DFT results

* TiSiC2 (R3m), -1% biaxial strain in the (0001) plane: DFT-PBEsol (remark: doubtful) average ε_∞ 14.38, polarization-averaged long-wavelength refractive index 3.792
* MgHgZn2S4 (P3m1, No. 156): MACE-MPA-0+D3(BJ) (machine-learned potential) C44 18.53 GPa, Poisson's ratio (Hill) 0.353, longitudinal acoustic velocity (polycrystalline average) 4.545 km s⁻¹, speed of sound (shear waves, polycrystal) 2.168 km s⁻¹, θ_D from elastic constants 260.2 K
* ZnN2F2 (C2/m, No. 12), under an applied pressure of 2 GPa: vdW-DF2 (remark: doubtful: the cell isn't fully relaxed) theoretical band gap 4.62 eV
* ZrPt2Se4Te2 (P-3m1): LDA (VWN) average DOS within approximately ±0.2 eV of the Fermi level 0.302 states/eV per atom